DFT results

| Formula | Symmetry | System | Theory | Remark | E_vac − E_CBM [eV] | experiment |
|---|---|---|---|---|---|---|
| (11-20)-oriented ordered In0.5Al0.5N surface | P3m1, trigonal | d_slab = 9.8 Å | TPSS | - | 4.0 | - |
| Li3Sb | Fm-3m | (110) surface, 6.9 Å film | HSE06@PBE | - | 3.3 | Li3Sb (hexagonal, P63/mmc): electron affinity 2.9 eV (n-type) |
| ordered WTe1.5S0.5 | - | 2D slab | r2SCAN+rVV10 | - | 3.8 | - |
| SnSb2Te4 | R-3m, rhombohedral | 2D slab, layer count 2 | r2SCAN meta-GGA | - | 4.2 | - |
| (110)-oriented B2 KI surface | - | d_slab = 15.4 Å | PBE0@PBE | - | 1.4 | KI (Fm-3m): electron affinity 1.2 eV |
| In4Ga2Se5S | Cm, monoclinic | 2D slab, layer count 2 | r2SCAN+D4 | doubtful | 4.3 | - |
| Na2Te | Fm-3m | (110) surface, 10.2 Å film | DFT-LDA | - | 2.4 | - |
| AlBCO | P3m1, trigonal | 2D slab, thickness 1 layer | rev-vdW-DF2 | doubtful | 3.2 | - |
| rhombohedral BiAlO3 | R3c | (11-20) surface, 10.7 Å film | r2SCAN meta-GGA | - | 3.6 | - |
| ordered W0.5Mo0.5O3 | Pmn21, orthorhombic | 2D slab, layer count 2 | r2SCAN meta-GGA | - | 6.9 | - |
| Sb2Se3 | Pnma, orthorhombic | 2D slab, layer count 2 | HSE06@PBE | - | 4.0 | Sb2Se3 (Pnma): electron affinity 4.15 eV |
| (110)-oriented α-Sn surface | - | film thickness: 4.7 Å, termination: H | PBEsol+D3(BJ) | - | 3.5 | - |
| LaNbN2Cl2 | R3m, rhombohedral | 2D slab, layer count 2 | optB88-vdW | doubtful | 6.0 | - |
| tantalum niobium oxide (TaNbO5) | Pmn21, orthorhombic | (100) face, d_slab = 5.8 Å | DFT (PBEsol) | - | 3.9 | - |
| CdI2-type SnSe2 | - | 2D slab, layer count 5 | DFT-LDA | - | 5.6 | SnSe2 (P-3m1): electron affinity 5.18 eV (n-type) |
| (11-20)-oriented alpha-GeTe surface | - | d_slab = 6.3 Å | HSE06 hybrid DFT | - | 4.2 | GeTe (R3m): electron affinity 4.2 eV (2e+20 carriers per cm³, from Al-Al2O3-GeTe junction, tunnelling) |